Computed values

MACE-MPA-0 (machine-learned potential) predicts that LuGe<sub>3</sub>O<sub>6</sub>H<sub>3</sub> [#160] (remark: doubtful: it relaxed to a cell whose proportions differ from the given one's by over 8%) has a formation energy per atom of -1.6 eV per atom.
rVV10 predicts that CI<sub>3</sub>F [#62] (under 1.5 GPa) (remark: doubtful) has a hole effective mass (harmonic mean over directions) of 0.922 m_e.
rVV10 gives Si<sub>2</sub>H<sub>4</sub>O<sub>2</sub>SSe [#7] a calculated direct gap E<sub>g</sub>,dir of 2.896 eV.
r2SCAN meta-GGA predicts that BaScTe<sub>2</sub>F [#123] has a bulk modulus B<sub>0</sub> of 54 GPa.
HSE06 hybrid DFT predicts that α-lead dioxide [#60] (-0.8% uniaxial strain parallel to [001]) has a calculated VBM–CBM gap of 0.2 eV. Measurements on unstrained PbO2 (β, P42/mnm) find an optical gap of 1.7 eV.
r2SCAN meta-GGA predicts that GePb<sub>3</sub> [#59] has a calculated density of 7.834 g/cm³, a mean nearest-neighbour (NN) spacing of 2.752 Å, a lattice parameter a of 4.650 Å, a lattice parameter b of 9.422 Å, a unit cell dimension c of 6.716 Å and an average of the 4 shortest interatomic distances from the Pb site of 2.922 Å.
HSE06+D3 predicts that ordered AlTe<sub>0.5</sub>Se<sub>0.5</sub> [#187] has a calculated density of 3.805 g/cm³, a mean nearest-neighbour (NN) spacing of 2.541 Å, a lattice parameter a of 3.906 Å, a unit cell dimension c of 17.21 Å and an average of the 4 shortest interatomic distances from the Al site of 2.559 Å.
DFT (PBEsol) predicts that VCu3 [P63/mmc] (on the lattice of VPd3) has a density of states within about 0.2 eV of the Fermi energy of 1.031 states/eV per atom, a degree of spin polarisation around E<sub>F</sub> of 37.28 %, a polycrystalline shear modulus in the Voigt-Reuss-Hill approximation of 33.45 GPa, an isotropic Young's modulus in the Voigt–Reuss–Hill (VRH) scheme of 85.24 GPa, an elastic stiffness coefficient c<sub>11</sub> of 117.2 GPa and an elastic stiffness coefficient c<sub>12</sub> of 59.56 GPa.